DFT results

compound, system, functional, remark, result
"methylated amorphous SiO2 (a model of SiOCH), with 2.8 Si-CH3 and 1.4 OH per nm²", "bis(ethylcyclopentadienyl)ruthenium adsorbed on a full inhibitor layer of (3-aminopropyl)triethoxysilane (bound by APTES + H* → SiC7H18NO2* + C2H6O; 0.7 per nm²), 1.45 nm² cell", rev-vdW-DF2//r2SCAN+rVV10, not checked against measurements; one patch of a glass that a learned potential made; the slab may have a lower form, non-dissociative adsorption energy (negative if bound) -0.75 eV
amorphous HfO2 with 6.7×10¹⁴ OH/cm², "reaction O-[C6H15Si]* + Hf(NMe2)4 → O-Hf(NMe2)3* + [C6H15Si]NMe2 (Hf(NMe2)4 = tetrakis(dimethylamido)hafnium) at a full inhibitor layer of butyl(dimethylamino)dimethylsilane (bound by SiMe2(nBu)(NMe2) + H* → SiC6H15* + C2H7N; 2.5 per nm²), less one molecule per cell,, 1.19 nm² cell", optB88-vdW//r2SCAN+rVV10, "not checked against measurements; from a constrained structure, not a true saddle; one patch of a glass that a learned potential made", energy of the transition state with respect to the separated reactants 1.09 eV; activation barrier relative to the adsorbed state 1.92 eV
bare TiN(100), "reaction RuCpEt(CO)2 → Ru(C5H5)(CO)2* + Et* (RuCpEt(CO)2 = dicarbonyl(cyclopentadienyl)(ethyl)ruthenium) at a full inhibitor layer of bis(dimethylamino)dimethylsilane (bound by SiMe2(NMe2)2 → SiC4H12N* + C2H6N*; 1.1 per nm²), 1.78 nm² cell, gas at 10 Pa", transition-state theory on r2SCAN+rVV10, "not checked against measurements; its electronic state is in doubt; other bonds change too; the inhibitors move aside, over an unknown barrier; the product can fall back, so it assumes a further step that takes 1 s; with estimated vibrations", "log10 of the net rate per site in s⁻¹ at 150 °C, ignoring competing reactions -7.7; log10 of the net rate per site in s⁻¹ at 250 °C, ignoring competing reactions -8.6; log10 of the net rate per site in s⁻¹ at 350 °C, ignoring competing reactions -9.6"
clean (111) surface of copper, "reaction Ru(tmm)(CO)3 → Ru(tmm)(CO)2* + CO* (Ru(tmm)(CO)3 = tricarbonyl(trimethylenemethane)ruthenium) at a full inhibitor layer of 1,3-diisopropylimidazol-2-ylidene (bound by IiPr → IiPr*; 1.3 per nm²), less one molecule per cell,, 1.48 nm² cell", rev-vdW-DF2//r2SCAN+rVV10, not checked against measurements, "energy of the transition state with respect to the separated reactants -0.19 eV; activation barrier relative to the adsorbed state 0.31 eV; ΔETS = ETS(with inhibitor) − ETS(without inhibitor), best site on each surface -0.14 eV; ΔEr for forming the adsorbed products from the non-interacting reactants -1.21 eV"
bare Ru(0001), "reaction [C4H9S]* + TiBr4 → Br* + [C4H9S]TiBr3 at a full inhibitor layer of butanethiol (bound by BuSH → C4H9S* + ½ H2; 5.7 per nm²), 1.57 nm² cell", optB88-vdW//r2SCAN+rVV10, not checked against measurements, "overall reaction energy, separated reactants to separated products 1.43 eV"
clean (110) surface of tungsten, "reaction [C11H26NSi]* + Hf(NMe2)4 → NMe2* + [C11H26NSi]Hf(NMe2)3* (Hf(NMe2)4 = tetrakis(dimethylamido)hafnium) at a full inhibitor layer of (dimethylamino)dimethyl(octyl)silane (bound by SiMe2(nOct)(NMe2) → SiC11H26N* + CH3*; 1.3 per nm²), 1.48 nm² cell", optB88-vdW//r2SCAN+rVV10, "not checked against measurements; from a constrained structure, not a true saddle", energy of the transition state with respect to the separated reactants 1.79 eV